Simulation summary

| crystal | symmetry | method | result |
|---|---|---|---|
| potassium sodium magnesium bromide K2NaMgBr5 | Cmc21 | r²SCAN+rVV10 | shortest Mg–Br bond length 2.51 Å; shortest Na–Br bond length 2.88 Å; shortest K–Br bond length 3.14 Å |
| Ti7Bi intermetallic | I4/mmm | r2SCAN | minimum Ti–Ti interatomic distance 2.86 Å; shortest Ti–Bi bond length 2.89 Å |
| sodium manganese chromium telluride Na3Mn2CrTe6 | C2/m | r²SCAN+rVV10 | shortest Cr–Te bond length 2.76 Å; shortest Mn–Te bond length 2.82 Å; shortest Na–Te bond length 3.17 Å |
| magnesium vanadium tungsten oxide Mg2VWO6 | P1 | r²SCAN+U | shortest W–O bond length 1.88 Å; shortest V–O bond length 1.95 Å; shortest Mg–O bond length 2.01 Å |
| cesium lead tantalum oxide CsPbTaO4 | P21/m | r²SCAN+rVV10 | shortest Ta–O bond length 1.80 Å; shortest Pb–O bond length 2.24 Å; shortest Cs–O bond length 2.98 Å |
| calcium chromium oxide Ca3Cr2O7 | Cmc21 | r²SCAN+U | shortest Cr–O bond length 1.86 Å; shortest Ca–O bond length 2.29 Å |
| Ba4SnBi intermetallic | I41/amd | r2SCAN | shortest Ba–Sn bond length 3.61 Å; shortest Ba–Bi bond length 3.67 Å |
| Mn2Co2NiIrAl2 | P-4m2 | r2SCAN | shortest Mn–Co bond length 2.49 Å; shortest Mn–Ni bond length 2.49 Å; shortest Co–Al bond length 2.50 Å; shortest Ir–Al bond length 2.53 Å |
| Sr3LaIn2 intermetallic | Pmc21 | r2SCAN | shortest Sr–In bond length 3.32 Å; shortest La–In bond length 3.39 Å |
| nickel polonide | P63/mmc | r2SCAN | minimum Ni–Ni interatomic distance 2.68 Å; shortest Ni–Po bond length 2.76 Å |
| rubidium potassium gold hydride Rb3KAu2H6 | P-3m1 | r2SCAN | shortest Au–H bond length 1.71 Å; shortest K–H bond length 2.68 Å; shortest Rb–H bond length 2.82 Å |
| C5H3N3O5 | Pna21 | r²SCAN+rVV10 | shortest H–N bond length 1.03 Å; shortest C–H bond length 1.08 Å; shortest O–N bond length 1.22 Å; shortest C–O bond length 1.23 Å; minimum C–C interatomic distance 1.37 Å |
| thallium zinc fluoride TlZn2F5 | Cmcm | r2SCAN | shortest Zn–F bond length 2.01 Å; shortest Tl–F bond length 2.61 Å |
| Ni3Pt3Sn2 intermetallic | Pmmm | r2SCAN | shortest Ni–Sn bond length 2.69 Å; shortest Ni–Pt bond length 2.70 Å; minimum Pt–Pt interatomic distance 2.74 Å |
| KCu2H3Se2O10 | C2/m | r²SCAN+U | shortest H–O bond length 0.98 Å; shortest Se–O bond length 1.62 Å; shortest Cu–O bond length 1.95 Å; shortest K–O bond length 2.72 Å |
| strontium platinum tin antimonide Sr2Pt4SnSb3 | P-4m2 | r2SCAN | shortest Pt–Sb bond length 2.64 Å; shortest Pt–Sn bond length 2.69 Å; shortest Sr–Pt bond length 3.47 Å |
| Bi2TeSeCl2 | P3m1 | r²SCAN+rVV10 | shortest Bi–Se bond length 2.85 Å; shortest Bi–Cl bond length 2.95 Å; shortest Bi–Te bond length 3.00 Å |
| La2MgIn intermetallic | Pmmm | r2SCAN | shortest La–In bond length 3.42 Å; shortest La–Mg bond length 3.52 Å |
| CuGaTe4Cl4 | P21/c | r²SCAN+rVV10 | shortest Ga–Cl bond length 2.16 Å; shortest Cu–Cl bond length 2.41 Å; shortest Cu–Te bond length 2.53 Å; minimum Te–Te interatomic distance 2.71 Å |
| Sr2Cu15Zn2 intermetallic | R-3m | r2SCAN | minimum Cu–Cu interatomic distance 2.47 Å; minimum Zn–Zn interatomic distance 2.49 Å; shortest Sr–Cu bond length 3.10 Å |
| mercury cadmium fluoride Hg3CdF8 | Pm-3m | r2SCAN | shortest Cd–F bond length 2.35 Å; shortest Hg–F bond length 2.40 Å |
| Sn2(SO4)3 | P-1 | r2SCAN | shortest S–O bond length 1.43 Å; shortest Sn–O bond length 2.03 Å |
| NiCrTeO6 | P-31c | r²SCAN+U | shortest Cr–O bond length 1.92 Å; shortest Te–O bond length 1.93 Å; shortest Ni–O bond length 2.11 Å |
| CaNi4Sn12 intermetallic | Im-3 | r2SCAN | shortest Ni–Sn bond length 2.54 Å; shortest Ca–Sn bond length 3.45 Å |